Simulation summary

compound & symmetry & case & theory & result \\
\hline
CuO$_{2}$Y & Pnnm, #58 & temperature: 300 & Boltzmann equation in the hybrid HSE06 & orientation-averaged phonon thermal conductivity at 300 K calculated with the HSE06 hybrid functional 5.8 W/(m K); phonon thermal conductivity κ$_{ph}$ in the direction where it is lowest, from the Boltzmann equation with HSE06 at 300 K 4.92 W/(m K); max/min LTC anisotropy at 300 K (DFT-HSE06 + BTE) 1.30; average phonon linewidth as a percentage of frequency at 300 K from a BTE calculation at the HSE06 level 3.04 %; relative coherence contribution to the lattice thermal conductivity at 300 K (BTE, HSE06) 4.69 % \\
Sc2MgTiB4N2 & R-3m & - & DFT-PBEsol & e-ph-limited resistivity at 300 K, minimised over current direction 7.65 μΩ·cm; electrical resistivity anisotropy ratio (max/min) 11.29; phonon-limited electrical resistivity at 77 K from the Ziman formula 0.27 μΩ·cm; phonon-limited (1/ρ)(dρ/dT) at T = 300 K 0.571 % per K; τ$_{Drude}$(300 K) 51.8 fs; plasma frequency (PBEsol) 2.93 eV \\